Simulation summary

rev-vdW-DF2 predicts that CH<sub>3</sub>C(CH)OH adsorbed on NiSi(111) exposing both Ni and Si atoms has a shortest bond from adsorbate C to surface Si of 1.94 Å, a C-H bond length within the adsorbate of 1.10 Å, a longest C-C bond length within the adsorbate of 1.54 Å, a C-O bond length within the adsorbate of 1.48 Å and a O-H bond length within the adsorbate of 0.98 Å.